Calculated properties

Ti3MnPd4 (P4/mmm), -2.4% biaxial strain in the (001) plane, other dimensions held by r²SCAN -> mean nearest-neighbour distance 2.583 Å, shortest center-to-vertex distance in the Pd coordination polyhedron 2.590 Å, distance from palladium to the furthest atom in its first coordination sphere 3.263 Å
Mg2HgSe2Te (Cm, no. 8) by QSGW -> computed band gap Eg 2.76 eV
Ba2AsTaO6 (Fm-3m, no. 225) by LAK -> computed direct gap Eg,dir 2.739 eV
Cd2Zn4S5Te (P3, no. 143) by GLLB-SC -> hole conductivity effective mass (directional harmonic mean) 0.434 m_0